1. the gas-phase reaction Pd(acac)2 → Pd(acac) + acac, acac: acetylacetonato: ωB97M-V//PBE0-D3(BJ) in PySCF (remark: not checked against measurements; unsure, as CCSD(T) disagrees) enthalpy of bond dissociation at 298 K 323.8 kJ/mol